Computed values

Q: What does r2SCAN meta-GGA give for phosphorus incorporated on the silicon sublattice next to nitrogen incorporated on the oxygen sublattice in α-quartz SiO2 (space group P3221, trigonal) (charge 0, C1 symmetry, local vibrational mode: the highest of 3, shared by the defect's P and N)?
A: The proportion of the vibrational mode's kinetic energy localised on the nitrogen of the defect is 0.76, the proportion of the vibrational mode's kinetic energy localised on the phosphorus of the defect is 0.17, the fraction of the mode's kinetic energy on a Si atom 1.65 Å from the defect's N atom is 0.03 and the angle of the mode eigenvector to the crystallographic c axis at the defect's nitrogen atom is 50 degrees.

Task: estimate the r2SCAN meta-GGA result for Au on Si's site next to interstitial H in diamond cubic Si (space group Fd-3m) (charge 0, Cs symmetry, local vibrational mode: the highest of 2, mainly a stretch of Au-H) (remark: the ground state's spin is unsure).
Answer: proportion of the vibrational mode's kinetic energy localised on the hydrogen of the defect 0.99 and vibration angle of the defect's H atom from a ⟨111⟩ direction 11 degrees